Computed values

As1 Br1 Mn1 Ni1 in P3m1 (at 16 GPa) was studied in DFT-PBE, where its density of states within about 0.2 eV of the Fermi level equals 0.444 states/eV per atom, its mean Fermi velocity equals 2.987 10⁵ m/s, its spin polarisation near the Fermi level equals 34.90 % and its largest spin moment on one atom equals 3.213 μB.
wurtzite manganese mononitride (+2% biaxial strain in the (0001) plane) was studied in DFT-PBEsol, where its density of states within about 0.2 eV of the Fermi level equals 0.808 states/eV per atom, its mean Fermi velocity equals 2.907 10⁵ m/s, its spin polarisation near the Fermi level equals -49.07 %, its largest spin moment on one atom equals 1.221 μB, its energy relative to the unstrained cell equals 5.649 meV/atom and its mean in-plane stress, positive in tension equals 4.456 GPa. Experimentally, unstrained MnN (θ, tetragonally distorted rocksalt, I4/mmm) has an ordered moment of 3.3 μB (for Mn, 298 K, neutron powder diffraction).
Within DFT-r2SCAN, Mo6 Ti1 in Fmmm (-2.4% biaxial strain in the (010) plane) is found to have a density of states within about 0.2 eV of the Fermi level of 0.665 states/eV per atom.
Within DFT (LDA), Mn1 Ni1 P1 in P-62m is found to have a density of states within about 0.2 eV of the Fermi level of 0.760 states/eV per atom, a spin polarisation near the Fermi level of -35.30 % and a largest spin moment on one atom of 1.977 μB.
O6 Ti3 V1 in Pm (+2% uniaxial strain along [010]) was studied in DFT-PBEsol, where its density of states within about 0.2 eV of the Fermi level equals 0.448 states/eV per atom, its spin polarisation near the Fermi level equals -4.31 %, its largest spin moment on one atom equals 0.222 μB, its energy relative to the unstrained cell equals 3.496 meV/atom and its uniaxial stress, positive in tension equals 5.449 GPa.
Mo1 N2 Nb1 in P6_3/mmc (+1.6% uniaxial strain along [0001]) was studied in vdW-DF-cx, where its density of states within about 0.2 eV of the Fermi level equals 0.346 states/eV per atom.
Mo1 Re1 S4 in R3m (at 6 GPa) was studied in rev-vdW-DF2, where its density of states within about 0.2 eV of the Fermi level equals 0.577 states/eV per atom.
Mn3 Ni3 P2 Sb1 in P-6 (on the lattice of Mn3Ni3AsP2) was studied in DFT-PBE, where its density of states within about 0.2 eV of the Fermi level equals 0.618 states/eV per atom, its spin polarisation near the Fermi level equals -60.45 % and its largest spin moment on one atom equals 2.209 μB.